At the DFT-r2SCAN level, S on O's site next to interstitial H in monoclinic HfO2 (P21/c) (charge +3, on the O site with 3 Hf at 2.04 to 2.14 Å) (remark: such values missed their lab check, which had only other elements; the frozen core may make Hf's shifts 10 to 20% too large) shows an initial-state Hf 4f core-level binding energy shift relative to the pristine crystal for an atom 1.8 Å from the defect center of 0.71 eV, an initial-state Hf 4f core-level binding energy shift relative to the pristine crystal for an atom 2.8 Å from the defect center of 0.76 eV, an initial-state Hf 4f core-level binding energy shift relative to the pristine crystal for an atom 2.9 Å from the defect center of 0.77 eV, an initial-state Hf 4f core-level binding energy shift relative to the pristine crystal for an atom 3.3 Å from the defect center of 0.67 eV and a Hf 4f core-electron binding energy shift ΔCEBE referenced to defect-free bulk (initial-state model, mean of 2 atoms at a distance of 3.5 Å from the defect centre) of 0.77 eV.